DFT results

DFT (r2SCAN) predicts that a Zn atom (neighbours O at 1.88, 1.98 and 2.08 Å; H at 1.60 Å; nearest metal Zn at 2.58 Å; 1.6 Å from the defect) at interstitial H (charge -1; as H on metal; nearest metals Zn at 1.6 Å, Zn at 1.7 Å, Zn at 3.2 Å, Zn at 3.2 Å and Zn at 3.2 Å) in amorphous In-Zn-O with In:Zn = 1:2 (remark: not checked against measurements; a learned potential made the glass; usually not the lowest form at this charge; without the cell's charged background, about 0.2 eV higher per unit of positive charge; with the core hole its sign may differ) has an initial-state Zn 1s core-level binding energy shift relative to the Zn average in the defect-free film of 0.56 eV and a change in the atom's initial-state Zn 1s binding energy on introducing the defect of 0.25 eV.
DFT (r2SCAN) gives a Zn atom (bonded to 5 O; to 4 O without the defect; 2.46 Å from the defect) at an O vacancy (charge +2; the missing O was bonded to 2 Ga and 1 Zn; nearest metals Ga at 2.0 Å, Ga at 2.3 Å, Zn at 2.5 Å, Ga at 3.1 Å and Ga at 3.4 Å) in amorphous Ga-Zn-O with Ga:Zn = 2:1 (remark: not checked against measurements; a learned potential made the glass; includes a lasting rearrangement of the glass; without the cell's charged background, about 0.2 eV higher per unit of positive charge; with the core hole its sign may differ) an initial-state Zn 1s core-level binding energy shift relative to the Zn average in the defect-free film of 0.53 eV and a change in the atom's initial-state Zn 1s binding energy on introducing the defect of 0.23 eV.
DFT (r2SCAN) predicts that a Zn atom (bonded to 4 O and 1 H; to 4 O without the defect; 1.89 Å from the defect) at interstitial H (charge -1; as H on metal; nearest metals Ga at 1.6 Å, Zn at 1.9 Å, Zn at 3.1 Å, In at 3.2 Å and In at 3.3 Å) in amorphous multicomponent oxide with In, Ga and Zn cations in a mole ratio of 2:1:3 (remark: not checked against measurements; a learned potential made the glass; usually not the lowest form at this charge; includes a lasting rearrangement of the glass; without the cell's charged background, about 0.2 eV higher per unit of positive charge; with the core hole its sign may differ) has an initial-state Zn 1s core-level binding energy shift relative to the Zn average in the defect-free film of 0.35 eV and a change in the atom's initial-state Zn 1s binding energy on introducing the defect of 0.55 eV.
DFT (r2SCAN) gives a Zn atom (neighbours O at 1.97, 2.04 and 2.04 Å; H at 1.58 Å; nearest metal Zn at 2.76 Å; 1.58 Å from the defect) at an O vacancy holding one H (charge -1; as H on metal; the missing O was bonded to 1 In and 2 Zn; nearest metals Zn at 1.8 Å, In at 2.4 Å, Zn at 2.4 Å, In at 3.4 Å and Zn at 3.7 Å) in amorphous In-Zn-O with In:Zn = 1:1 (remark: not checked against measurements; a learned potential made the glass; it may ionize in a larger cell; metals trap two of the electrons, and in HSE06 such forms are almost never as stable as charge +1; without the cell's charged background, about 0.2 eV higher per unit of positive charge; with the core hole its sign may differ) an initial-state Zn 1s core-level binding energy shift relative to the Zn average in the defect-free film of 0.67 eV and a change in the atom's initial-state Zn 1s binding energy on introducing the defect of 0.91 eV.
DFT (r2SCAN) predicts that a Zn atom (bonded to 4 O; 3.99 Å from the defect) at an O vacancy holding two H (charge +2; as one H on metal and a hydroxyl; the missing O was bonded to 1 Ga and 3 Zn; nearest metals Ga at 1.7 Å, Zn at 2.3 Å, Zn at 2.8 Å, Zn at 3.0 Å and Zn at 3.4 Å) in amorphous Ga-Zn-O with Ga:Zn = 1:2 (remark: not checked against measurements; a learned potential made the glass; without the cell's charged background, about 0.2 eV higher per unit of positive charge; with the core hole its sign may differ) has an initial-state Zn 1s core-level binding energy shift relative to the Zn average in the defect-free film of -0.07 eV and a change in the atom's initial-state Zn 1s binding energy on introducing the defect of 0.03 eV.
DFT (r2SCAN) predicts that a Zn atom (bonded to 4 O; 3.52 Å from the defect) at interstitial H (charge +1; as a hydroxyl; nearest metals Zn at 2.5 Å, Zn at 2.5 Å, In at 2.6 Å, In at 2.7 Å and In at 2.8 Å) in amorphous In-Ga-Zn oxide (In:Ga:Zn = 1:3:2) (remark: not checked against measurements; a learned potential made the glass; without the cell's charged background, about 0.2 eV higher per unit of positive charge; with the core hole its sign may differ) has an initial-state Zn 1s core-level binding energy shift relative to the Zn average in the defect-free film of 0.30 eV and a change in the atom's initial-state Zn 1s binding energy on introducing the defect of 0.12 eV.
DFT (r2SCAN) gives a Zn atom (bonded to 4 O; 3.80 Å from the defect) at an O vacancy holding two H (charge +2; as one H on metal and a hydroxyl; the missing O was bonded to 3 Ga; nearest metals Ga at 1.5 Å, Zn at 2.9 Å, Ga at 3.0 Å, Ga at 3.0 Å and Ga at 3.0 Å) in amorphous multicomponent oxide with In, Ga and Zn cations in a mole ratio of 1:4:1 (remark: not checked against measurements; a learned potential made the glass; includes a lasting rearrangement of the glass; without the cell's charged background, about 0.2 eV higher per unit of positive charge; with the core hole its sign may differ) an initial-state Zn 1s core-level binding energy shift relative to the Zn average in the defect-free film of -0.07 eV and a change in the atom's initial-state Zn 1s binding energy on introducing the defect of -0.01 eV.
DFT (r2SCAN) predicts that a Zn atom (bonded to 4 O; 2.50 Å from the defect) at an O vacancy (charge +2; the missing O was bonded to 1 In and 3 Zn; nearest metals Zn at 2.2 Å, In at 2.3 Å, Zn at 2.3 Å, Zn at 2.5 Å and Zn at 3.3 Å) in amorphous In-Zn-O with In:Zn = 1:5 (remark: not checked against measurements; a learned potential made the glass; without the cell's charged background, about 0.2 eV higher per unit of positive charge; with the core hole its sign may differ) has an initial-state Zn 1s core-level binding energy shift relative to the Zn average in the defect-free film of 0.06 eV and a change in the atom's initial-state Zn 1s binding energy on introducing the defect of 0.02 eV.